Calculated properties

At the rev-vdW-DF2 level, Ru(10-10) covered with a layer of atomic N (N coverage of 10.1 atoms/nm²) (remark: this method missed its lab check on pure metals; metastable, as a structure with two adatoms bonded lies lower) shows a mean adsorption energy per N atom (N taken from gaseous NH3 minus 3/2 H2, negative if exothermic) of 0.45 eV.